DFT results

Compound & Space group & System & Functional & Remark & Result \\
\hline
YZnNiGe$_{2}$ & I$\bar{4}$m2, #119 & - & PBEsol+DMFT & - & maximum dynamically screened moment of a d shell in the paramagnetic state 0.037 μ_B; maximum equal-time d-shell moment 0.956 μ_B; mass enhancement factor 1.105 \\
NaSbW$_{2}$O$_{8}$ & I$\bar{4}$, #82 & - & LDA & - & calculated E$_{g}$ 2.3 eV \\
Mg$_{3}$BN$_{3}$ & P4/mmm, #123 & - & PET-OMat-S (machine-learned potential) & - & C$_{44}$ 33.75 GPa; Poisson's ratio from the Hill-averaged bulk and shear moduli 0.291; polycrystalline longitudinal sound velocity 8.173 km s⁻¹; aggregate shear-wave velocity V$_{S}$ 4.434 km s⁻¹; Debye temperature Θ$_{D}$ from the average sound velocity 664.1 K \\
YPdAs & P$\bar{6}$m2, #187 & - & WC & - & calculated E$_{g}$ 0.0 eV \\
Ag$_{2}$HgSiSTe$_{3}$ & Cm, #8 & - & rev-vdW-DF2 & - & lowest optical-branch frequency at the BZ center (negative for an imaginary mode) 19.63 cm-1 \\
ordered PtTe$_{0.5}$S$_{0.5}$Se & C2/m & - & r2SCAN+D3(BJ) & - & DOS within ~0.4 eV of E$_{F}$ 0.236 states/eV per atom; highest phonon frequency at q = 0 for the cell used in the calculation 325.4 cm-1 \\
MgInBr2Cl & P4/mmm & +3% uniaxial strain along [110] & PBEsol & without LO-TO splitting & maximum zone-center phonon frequency (no LO-TO splitting) 352 cm-1 \\
Na$_{2}$AgInSe$_{2}$ & P$\bar{6}$m2, #187 & - & PBEsol & without LO-TO splitting & maximum zone-center phonon frequency (no LO-TO splitting) 192 cm-1 \\